Computed values

Q: What does r2SCAN+rVV10 give for 3R-molybdenum sulfide selenide?
A: The V/N is 19.2 Å3/atom.